{"compound": "Pt(111) surface step *Pt(acac)2 + *O → *Pt(CH3C(O)CHC(CH2)O)(acac) + *OH", "system": "acac: acetylacetonate", "method": "r2SCAN+rVV10//rev-vdW-DF2", "remark": "the same calculation in rev-vdW-DF2 missed its lab check; the barrier may be too low, as DFT didn't follow the whole path", "transition-state energy relative to the separately adsorbed reactants [eV]": 0.89}